Simulation summary

Calculations on the reaction Mo(cht)(CO)2* + H2 → Mo(cht)(CO)2(H2) (which leaves the surface) on amorphous Si₃N₄ (4.3 NH₂/nm², 4.3 NH/nm²) after the reaction Mo(cht)(CO)₃ → Mo(cht)(CO)₂* + CO (1.16 nm² slab cell, gas phase at 10 Pa) with transition-state theory on ωB97M-V//r²SCAN+rVV10 (remark: not checked against measurements; its edge-sharing tetrahedra may be unusually reactive; one patch of a glass that a learned potential made; the slab has a lower form) yield an Ea,des of the gaseous product at 250 °C (Arrhenius) of 0.57 eV and a log10(k_des/s⁻¹) of the gaseous product at 250 °C of 12.0.

With transition-state theory on optB88-vdW//r²SCAN+rVV10, we obtain for the reaction C2H3O2* + H2O → AcOH + OH* at a full inhibitor layer of acetic acid (bound by AcOH + OH* → C2H3O2* + H2O; 3.4 per nm²) on amorphous SiO₂ surface with an OH density of 4.1 nm⁻² (1.45 nm² slab cell, gas phase at 10 Pa) (remark: r2SCAN+rVV10 missed its lab check on layers' densities and losses; one patch of a glass that a learned potential made; the slab has a lower form) an Ea,des of the gaseous product at 250 °C (Arrhenius) of 0.66 eV and a log10(k_des/s⁻¹) of the gaseous product at 250 °C of 10.0.